Simulation summary

When Mg₃Ag₂Al (#123) is calculated with r²SCAN, the avg. Bader vol. (Mg) is 6.3 Å3, the avg. Bader vol. (Ag) is 30.1 Å3 and the avg. Bader vol. (Al) is 30.9 Å3.